Calculated properties

Task: estimate the HSE06 result for the (10-10) surface of trigonal In<sub>3</sub>Sb<sub>2</sub> [P-3m1] (thickness t = 17.0 Å).
Answer: DOS within ~0.2 eV of E<sub>F</sub> 0.181 states/eV per atom

Q: What does r²SCAN give for the (10-11) surface of V4Pt [R-3m] (3.5 Å film)?
A: The DOS within ~0.2 eV of E<sub>F</sub> is 1.124 states/eV per atom.